Computed values

| compound | case | functional | remark | closest titanium–nitrogen distance, charge state -3 [angstrom] | off-center displacement of Ti (charge state -3) [angstrom] |
|---|---|---|---|---|---|
| α-Si3N4 | point defect Ti_Si, Wyckoff 6c, CN = 4 (N), d_avg = 1.74 Å | HSE06 | this charge state isn't settled | 1.97 | 0.34 |